NbPd8 (I4/mmm) / r2SCAN+D3(BJ)-ATM (remark: doubtful: it includes the strain energy of another functional's geometry) / formation energy from the elements: -0.3 eV per atom
Li6AsPS2Se6 (Cm) / PET-OMAD-S (machine-learned potential) / formation energy from the elements: -0.8 eV per atom
Ba3CaTe3Se (Amm2) / HSE06 / formation energy from the elements: -2.0 eV per atom
Hf3ZrTi2Ni2 (I4mm) / PBEsol / formation energy from the elements: -0.2 eV per atom
Tb2B2C3 (Cmmm) / PBEsol / formation energy from the elements: -0.4 eV per atom
HfPtSe3Te (C2/m) / HSE06+D3(BJ) (remark: doubtful: it includes the strain energy of another functional's geometry) / formation energy from the elements: -0.8 eV per atom
Ni9Hf4Ti5 (P31m) / r2SCAN / formation energy from the elements: -0.4 eV per atom
MnVSn2Se8 (P-1) / rVV10 (remark: not the ground state; doubtful: it relaxed to a cell whose proportions differ from the given one's by over 8%) / formation energy from the elements: -0.4 eV per atom